According to DFT-r2SCAN, the (100) face of Ga3Pd5 in Pbam (top layer Pd, then Ga) has a work function of 4.5 eV.
According to DFT-r2SCAN, the (010) face of HfY3As4 in Cmmm (top layer YHfAs2, then As) has a work function of 3.5 eV.
According to DFT-r2SCAN, the (100) surface of Mg3Ir3Si8 in F-43m (ending in 4 Si over MgIr2) has a work function of 4.4 eV.
According to DFT-r2SCAN, the (101) face of Ru2LaGeP in I4mm (top layer P, then Ru) has a work function of 4.5 eV.